| crystal | case | functional | result |
|---|---|---|---|
| slab of Si(110) whose top-layer atoms are each capped with one H | etch step (*Si)(*SiH)Si(OH)2 + H2O(g) + NH3(g) → (*SiH)Si(OH)3 + *SiH + NH3(g) (H2O breaking the Si-Si back bond, with NH3 as the proton's relay; once the site has reacted with 1 H2O), cell area 1.25 nm² | r2SCAN+rVV10 | length of the new Si-O bond in the product 1.64 Å; length of the new Si-H bond in the product 1.49 Å |
| low quartz SiO<sub>2</sub>(10-10) with 7.6 vicinal silanols per square nanometre | etch step (*O)2Si(OH)2 + H2O(g) → (*O)Si(OH)3 + *OH (H2O breaking the Si-O back bond; once the site has reacted with 1 H2O), cell area 1.31 nm² | r2SCAN+rVV10 | length of the new Si-O bond in the product 1.61 Å; length of the new O-H bond in the product 0.98 Å |